Computed values

InGaZnO<sub>4</sub> in the amorphous state, O atom (bonded to 2 In and 1 Ga; 1.52 Å from the defect) at interstitial H (charge +1; as a hydroxyl; nearest metals Ga at 2.5 Å, In at 2.6 Å, In at 2.7 Å, In at 2.9 Å and Ga at 2.9 Å); HSE06 on r2SCAN geometries (remark: such values missed their lab check; a learned potential made the glass; includes a lasting rearrangement of the glass); quadrupole coupling C_Q of ¹⁷O: -2.78 MHz